Computed values

Calculations on the first transition state in the aqueous cleavage of the Ge-F bond of [GeF4-F]⁻ by water (helped by HF) (3 further explicit waters, etchant at 1 mol/L, associative path; at this point: Ge-O forms) with B3LYP-D4/C-PCM yield a Ge(central)–F(leaving) bond length of 1.791 Å, a magnitude of the imaginary wavenumber of 79 cm-1, an interatomic distance r(Ge-O) for the developing bond of 3.322 Å and a ∠(incoming group···central atom–leaving group) of 80 deg.
Calculations on the second transition state in the aqueous cleavage of the Ge-F bond of [GeF5-F]²⁻ by acid hydrolysis with H3O⁺ (3 further explicit waters, etchant at 1 mol/L, dissociative path; at this point: Ge-O forms) with B3LYP-D4/C-PCM yield a Ge(central)–F(leaving) bond length of 5.181 Å, a magnitude of the imaginary wavenumber of 76 cm-1, an interatomic distance r(Ge-O) for the developing bond of 3.311 Å and a ∠(incoming group···central atom–leaving group) of 55 deg.
Calculations on gaseous GeF(NH2)⁻ (doublet, anion of: amidofluorogermanium) with ωB97X-D3(BJ) yield a Ge–F distance of 1.873 Å, a Ge–N distance of 1.935 Å and a F–Ge–N valence angle of 97 deg.
With ωB97X-D3(BJ), we obtain for gaseous GeF(OH)2 (name: fluorodihydroxogermanium) a Ge–F distance of 1.754 Å, a Ge–O distance (center to ligand) of 1.766 Å, a F–Ge–O valence angle of 108 deg and a θ(O–Ge–O) of 103 deg.